Calculated properties

compound; space group; system; theory; remark; ⁹¹Zr dipolar hyperfine term T (A∥ = a_iso + 2T) [MHz]
m-ZrO2; -; Sn substituting for Zr, charge +1, spin 1/2, about C1 symmetry, nucleus: Zr with 7 O at 2.05 to 2.27 Å, 2.27 Å from the atom with the most spin; DD-PBE0 on HSE06 geometries; the isotropic part lacks core polarization; 0.52
HfZrO4; Pc; vacancy of Hf next to a vacancy of O, polar orthorhombic phase, Hf and Zr in alternate (001) planes, charge -3, spin 1/2, on the O site with 2 Hf and 1 Zr at a mean 2.11 Å, about C1 symmetry, nucleus: Zr with 7 O at 2.04 to 2.28 Å, 3.55 Å from the atom with the most spin; HSE06; "hardly checked against measurements for such a metal; the orbital term is left out, and may be large; the isotropic part lacks core polarization"; 0.73